lead telluride (Cmcm), tellurium-site bismuth (Bi<sub>Te</sub>), 1/16 substitution by PET-OMAD-S (machine-learned potential) → substitution energy E<sub>sub</sub> 1.04 eV
RhPdZnGa, (110) film, about 8 Å thick, with Sn for the outermost Ga by N12-SX → calculated bandgap 0.00 eV